At the PBEsol on r2SCAN geometries level, Ti solute atom at an In lattice site near the I2 SF on (0001) of InN (#186) (in the q = +1 charge state) (remark: not checked against measurements) shows a dopant segregation energy at the site closest to the fault plane, taken from the side of the polar fault with the lower dopant energy, negative values meaning segregation is favored of 0.141 eV and a dopant segregation energy at the most favorable site near the fault, taken from the side of the polar fault with the lower dopant energy, negative values meaning segregation is favored of 0.008 eV.